When Si–O bond cleavage in Si(OH)3-OSiH3 (a cluster model of SiO2) by H3PO4 in aqueous solution (1 further explicit water, etchant at 1 mol/L, associative path) is calculated with PBE0-D3(BJ)/SMD//B3LYP-D4 (remark: this method missed its lab check), the Gibbs energy change ΔG for forming the prereaction complex from the separated reactants at 25 °C is 8.0 kJ mol⁻¹, the activation free energy from the separated reactants to the first transition state (Si–O bond formation) at 25 °C is 43.3 kJ mol⁻¹, the G(first intermediate, adduct) − G(separated reactants) at 25 °C is 39.2 kJ mol⁻¹, the G_rel of the 2nd TS (H transfer, 25 °C, reference: reactants at infinite separation) is 71.1 kJ mol⁻¹, the G_rel of intermediate 2 (adduct, 25 °C, reference: reactants at infinite separation) is 57.4 kJ mol⁻¹ and the Gibbs free energy of TS3 (Si-O bond cleavage) relative to the separated reactants at 25 °C is 63.8 kJ mol⁻¹.

We ran LC-ωPBE-D3(BJ)/SMD//B3LYP-D4 on the oxidation of the Si–Ge bond in Si(OH)3-GeH3 (a cluster model of SiGe) by aqueous H2O2 in the presence of HCl (3 further explicit waters, etchant at 1 mol/L, its parts already together, multistep oxidation) (remark: this method missed its lab check) and found that its Gibbs energy change ΔG for forming the prereaction complex from the separated reactants at 25 °C is 14.0 kJ mol⁻¹, its ΔG‡(TS1) relative to separated reactants (Si–O formation + 2 H transfers, 25 °C) is 57.9 kJ mol⁻¹, its ΔG(INT) vs. separated reactants (adduct, 25 °C) is 54.0 kJ mol⁻¹, its TS2 free energy at 25 °C referenced to infinitely separated reactants (Ge-O bond making, Si-Ge and O-O bond breaking, H transfer) is 112.2 kJ mol⁻¹ and its ΔG of the product complex vs. separated reactants (25 °C) is -466.4 kJ mol⁻¹.

When the aqueous cleavage of the Si-H bond of SiH2(NH2)-H (a cluster model of hydrogen-rich nitride or polysilazane) by water (3 further explicit waters, in pure water, associative path) is calculated with ωB97M-V/C-PCM//B3LYP-D4 (remark: this method missed its lab check), the Gibbs energy change ΔG for forming the prereaction complex from the separated reactants at 25 °C is 19.0 kJ mol⁻¹, the ΔG‡(TS1) relative to separated reactants (Si–O formation + 4 H transfers, 25 °C) is 73.8 kJ mol⁻¹, the ΔG(INT) vs. separated reactants (adduct, 25 °C) is -11.0 kJ mol⁻¹, the free-energy change at 25 °C on going from the separated reactants to the second transition state (in which Si–H breaks and 2 H transfers occur) is 93.1 kJ mol⁻¹ and the ΔG of the product complex vs. separated reactants (25 °C) is -94.4 kJ mol⁻¹.

When the aqueous cleavage of the Si-N bond of Si(NH2)2(OH)-NHSiH3 (a cluster model of silicon nitride) by H3PO4 (6 further explicit waters, etchant at 1 mol/L, associative path) is calculated with ωB97M-V/SMD//B3LYP-D4 (remark: this method missed its lab check), the Gibbs energy change ΔG for forming the prereaction complex from the separated reactants at 25 °C is -14.5 kJ mol⁻¹, the activation free energy from the separated reactants to the first transition state (Si–O bond formation) at 25 °C is 13.8 kJ mol⁻¹, the G(first intermediate, adduct) − G(separated reactants) at 25 °C is -22.8 kJ mol⁻¹, the G(TS2, 2 H transfers) − G(separated reactants) at 25 °C is -9.9 kJ mol⁻¹, the G_rel of intermediate 2 (adduct, 25 °C, reference: reactants at infinite separation) is -56.4 kJ mol⁻¹ and the TS3 free energy referenced to the free reactants (Si-O bond making, 25 °C) is -15.7 kJ mol⁻¹.